Simulation summary

ScTi<sub>2</sub>Zn<sub>6</sub> in P6/mmm, no. 191; r2SCAN; bulk modulus: 101 GPa
Mg8PdZn2 in C2/m; r2SCAN; bulk modulus: 50 GPa
InTaS2 in P-6m2; r2SCAN; bulk modulus: 58 GPa
NbMo2Se4S2 in R3m; r²SCAN+rVV10; bulk modulus: 52 GPa
RbSm(CO<sub>3</sub>)<sub>2</sub> in C2/c, no. 15; r2SCAN; bulk modulus: 60 GPa
TaNbMo<sub>2</sub> in P4/mmm, no. 123; r2SCAN; bulk modulus: 235 GPa
La<sub>2</sub>Pd<sub>2</sub>Cu<sub>3</sub> in C2/m, no. 12; r2SCAN; bulk modulus: 74 GPa
Sc9ZrIn2 in P4/mmm; r2SCAN; bulk modulus: 64 GPa
WNiRh<sub>2</sub> in Pmmn, no. 59; r2SCAN; bulk modulus: 294 GPa
Pt<sub>2</sub>Cu<sub>5</sub>Au in I4/mmm, no. 139; r2SCAN; bulk modulus: 188 GPa
CuPd<sub>2</sub>PtO<sub>6</sub> in Cmmm, no. 65; r2SCAN; bulk modulus: 201 GPa
Ba<sub>2</sub>Cu<sub>2</sub>P<sub>2</sub>Te<sub>2</sub>O<sub>13</sub> in C2/c, no. 15; r2SCAN; bulk modulus: 64 GPa